InSc2Y3N6 (space group Cm, monoclinic); PBEsol; heat of formation -1.57 eV/atom
GaIn3Se2S2 (space group P3m1, trigonal); LDA (remark: doubtful: it includes the strain energy of another functional's geometry); heat of formation -0.54 eV/atom
MgCdSn2O6 (space group R3); vdW-DF (remark: doubtful: it includes the strain energy of another functional's geometry); heat of formation -1.78 eV/atom
VFePt3Ni3 (space group P-4m2); PET-OMat-S (machine-learned potential); heat of formation -0.27 eV/atom
Mo3TiCN3 (space group P3m1, trigonal); PBEsol; heat of formation -0.83 eV/atom
NiPtGe (space group I-4m2, tetragonal); PET-OMat-S (machine-learned potential); heat of formation -0.30 eV/atom
BiS2 (space group C2/m, monoclinic); r2SCAN+D4; heat of formation -0.43 eV/atom
Ni2OsSi (space group Fm-3m, cubic); LAK (remark: doubtful: it includes the strain energy of another functional's geometry); heat of formation 0.21 eV/atom
SnCaLi (space group P-6m2, hexagonal); PET-OMat-S (machine-learned potential); heat of formation -0.56 eV/atom
Sn2PdIn5 (space group Pmm2, orthorhombic); LDA; heat of formation -0.03 eV/atom
VAgK2S4 (space group Fddd, orthorhombic); PBE; heat of formation -1.04 eV/atom
Cd4Hg2S5Te (space group P3m1); PET-MAD-S 1.6+D3(BJ) (machine-learned potential); heat of formation -0.61 eV/atom
Fe4LaSi2 (space group Pnnm, orthorhombic); PBE; heat of formation -0.37 eV/atom
Ga2Sc2YN5 (space group Imm2, orthorhombic); r2SCAN+rVV10+SOC; heat of formation -1.29 eV/atom
WTaGe2Si2 (space group P4/mmm); r2SCAN (remark: doubtful: it includes the strain energy of another functional's geometry); heat of formation -0.17 eV/atom
GeSn3O4 (space group Cm, monoclinic); r2SCAN+rVV10 (remark: doubtful: it includes the strain energy of another functional's geometry); heat of formation -1.27 eV/atom